Calculated properties

crystal  case  method  remark  result
an O vacancy with added 2 H near the interface of amorphous Al2O3 on amorphous SiO2  2.6 Å into the amorphous Al2O3 from interface 1  HSE06  one site in one model; the passivant doesn't stay bonded at the defect; this method missed its lab check  one third of the trace of the 27Al hyperfine tensor A, atom with the most spin, charge state +3 1246.4 MHz
O vacancy near the a-Al2O3/ZnO(11-20) interface  at a depth of 1.7 Å in amorphous Al2O3 from interface 1, 3-fold coordinated by Al  HSE06  one site in one model; this method missed its lab check  one third of the trace of the 27Al hyperfine tensor A, atom with the most spin, charge state +1 656.2 MHz